{"formula": "V_O with 2 added Cl near the a-HfO2/a-In2O3 interface", "case": "a-In2O3 side of interface 1, d = 0.6 Å", "xc": "r2SCAN", "remark": "one site in one model; the glass itself may hold the carrier; includes a wider rearrangement of the stack; the same calculation in HSE06 missed its lab check", "E(+2/0) − EV, with EV of amorphous In2O3 [eV]": 0.42}